alpha-OsP₄, T = 600 K / r2SCAN / a-axis lattice thermal conductivity of a single 100 nm grain: 5.0 W/mK / lattice thermal conductivity along the b axis within a single 100 nm grain: 5.3 W/mK / phonon thermal conductivity in the c direction inside one 100 nm grain: 6.2 W/mK